Calculated properties

Within SG4, neutral v_{Zr} in Hf4ZrC2N3 (I4mm) (50-atom cell, μi = μi(pure element)) (remark: doubtful: it includes the strain energy of another functional's geometry) is found to have an energy of formation of 7.2 eV. Neutral v_{N} (next to 1 Si) in HfGe4SiN8 (R3m) (28-atom cell, μi = μi(pure element)) was studied in PET-MAD-S 1.6 (machine-learned potential), where its energy of formation equals 2.8 eV. Neutral Ti_{Co} in Ti3Mo2Co (P4/mmm) (24-atom cell, μi = μi(pure element)) was studied in r²SCAN (remark: doubtful), where its energy of formation equals 1.2 eV. Neutral Sn_{Ge} (site 2 of 6) in ordered Sn0.4Ge0.6 (Cm) (Sn-rich environment, 30 atoms per supercell) was studied in PBEsol, where its energy of formation equals 0.2 eV. Within SevenNet-0 (machine-learned potential), neutral O_{i} in YSc2GaN (P4/mmm) (30-atom cell, μi = μi(pure element)) is found to have an energy of formation of -4.7 eV. Neutral v_{Al} (site 3 of 5) in Ag3Al5 (P1) (Ag-rich environment, 32 atoms per supercell) was studied in PBEsol (remark: doubtful), where its energy of formation equals 0.9 eV. Neutral v_{Na} (site 2 of 2) in Na2TlBiI6 (R3) (30-atom cell, μi = μi(pure element)) was studied in PBEsol (remark: doubtful: it includes the strain energy of another functional's geometry), where its energy of formation equals 3.1 eV. Neutral Al_{Ru} in MoRu4Al3 (P4/mmm) (32-atom cell, μi = μi(pure element)) was studied in HSE06 (remark: doubtful: it includes the strain energy of another functional's geometry), where its energy of formation equals 1.1 eV. Within SG4, neutral S_{Sb} in Bi2Sb2S3 (R-3m) (28-atom cell, μi = μi(pure element)) (remark: doubtful: it includes the strain energy of another functional's geometry) is found to have an energy of formation of 0.1 eV. Neutral Sn_{Na} (site 2 of 2) in Na2CdSnCl6 (R3) (30-atom cell, μi = μi(pure element)) was studied in r²SCAN (remark: doubtful: the run may have ended in a false, metastable or unconverged electronic or spin state), where its energy of formation equals 4.4 eV. Within r²SCAN, neutral v_{Nb} (next to 5 Al, 7 Co and 4 Nb) in NbCoAl (Amm2) (36-atom cell, μi = μi(pure element)) is found to have an energy of formation of 3.0 eV. Neutral v_{Mg} (4-fold site) in SrMg2Sn2 (P4/nmm) (30-atom cell, μi = μi(pure element)) was studied in MACE-MPA-0 (machine-learned potential), where its energy of formation equals 1.3 eV. A neutral Hg vacancy (next to 3 S and 1 Se) in Hg2SSe (P3m1) (36-atom cell, from the pure elements) was studied in PET-OMat-S (machine-learned potential), where its energy of formation equals 1.8 eV. Within r²SCAN, neutral v_{Ca} in Ca6LaTe8 (I4/mmm) (30-atom cell, μi = μi(pure element)) is found to have an energy of formation of 6.1 eV. Neutral v_{Si} (next to 2 Ge, 4 Mo, 4 Ru and 4 Si) in Mo2Ru3Si3Ge2 (P2/m) (30-atom cell, μi = μi(pure element)) was studied in PBEsol, where its energy of formation equals 2.3 eV. A neutral Ir vacancy (site 1 of 3) in RuIr5 (Cmmm) (36-atom cell, Ru-rich) was studied in HSE06 (remark: doubtful: it includes the strain energy of another functional's geometry), where its energy of formation equals 3.2 eV.